According to DFT (r2SCAN), RhCu in Cmmm (at p = 6 GPa) has a N(E) within ~0.2 eV of E_F of 1.164 states/eV per atom and a ⟨v_F⟩ of 3.732 10⁵ m/s.

At the DFT-PBE level, LuIn2Bi2As in P-6m2 shows a N(E) within ~0.2 eV of E_F of 0.061 states/eV per atom.

At the PBEsol+SOC level, Ni3Sb in P63/mmc shows a N(E) within ~0.2 eV of E_F of 0.773 states/eV per atom.

According to rev-vdW-DF2, AgF in I4/mmm has a N(E) within ~0.2 eV of E_F of 0.308 states/eV per atom and a ⟨v_F⟩ of 2.275 10⁵ m/s.

According to DFT-PBEsol, Cd3PAs in P-6m2 has a N(E) within ~0.2 eV of E_F of 0.096 states/eV per atom.

According to DFT-PBEsol, hcp Mg (at p = 1.5 GPa) has a N(E) within ~0.2 eV of E_F of 0.422 states/eV per atom, a direction-averaged ω_p of 7.723 eV, an in-plane Drude plasma frequency of 7.548 eV, an unscreened plasma frequency along c of 8.063 eV, a ρ_0λ averaged over transport directions of 9.458 10⁻¹⁶ Ω m² and a bulk resistivity × MFP, basal plane of 9.760 10⁻¹⁶ Ω m².

At the optB88-vdW level, MnFe3 in P4/mmm (biaxially strained by +3% in the (100) plane) shows a N(E) within ~0.2 eV of E_F of 1.018 states/eV per atom, a ⟨v_F⟩ of 2.599 10⁵ m/s, a spin polarization P close to the Fermi level of 36.72 % and a largest local spin magnetic moment μ_spin of 2.292 μ_B.

According to DFT-PBE, Ni3AgCu2Sn2 in Pmm2 (biaxially strained by +1.2% in the (001) plane) has a N(E) within ~0.2 eV of E_F of 0.585 states/eV per atom, a ΔE vs. the undeformed cell of 2.001 meV/atom and a mean in-plane stress (negative in compression) of 1.814 GPa.

At the DFT (LDA) level, NbMoRuCo in Pmmm shows a N(E) within ~0.2 eV of E_F of 1.094 states/eV per atom and a ⟨v_F⟩ of 4.334 10⁵ m/s.

According to DFT-PBE, KYCrO3 in Imm2 (remark: not the ground state) has a N(E) within ~0.2 eV of E_F of 0.408 states/eV per atom, a spin polarization P close to the Fermi level of 73.61 % and a largest local spin magnetic moment μ_spin of 2.721 μ_B.

According to PW91, TiOs in Pm-3m (on the lattice of HfOs) has a N(E) within ~0.2 eV of E_F of 0.199 states/eV per atom and a ⟨v_F⟩ of 6.205 10⁵ m/s.

According to AM05, InGa2SbBi2 in P3m1 (biaxially strained by -0.75% in the (0001) plane) has a N(E) within ~0.2 eV of E_F of 0.072 states/eV per atom.